| compound | symmetry | functional | remark | energy of mixing ΔE_mix (reference states: NaCd₂GaS₄ and NaCd₂GaSe₄, both in space group I4̄2m) [meV atom⁻¹] |
|---|---|---|---|---|
| GaCd₂NaSe₃S | Cm, #8 | rVV10 | doubtful: it includes the strain energy of another functional's geometry | 1.567 |